Calculated properties

Formula  Space group  Method  Result
LaPt2Ga  P6_3/mmc  r2SCAN  interband ε2 (0.5 eV) 78; interband ε2 (0.75 eV) 55; interband ε2 (1 eV) 30; interband ε2 (1.25 eV) 24; interband ε2 (1.5 eV) 13; interband ε2 (2 eV) 9.2
GaSn4Sb5  R3m  HSE06  calculated least direct gap 0.87 eV; calculated band gap with spin-orbit coupling 0.33 eV; calculated least direct gap with spin-orbit coupling 0.72 eV
FeMoTe2  P3m1  HSE06  calculated least direct gap 0.68 eV
C5H7CdCl2N3O3  P-1  r2SCAN+rVV10  formation energy -0.60 eV/atom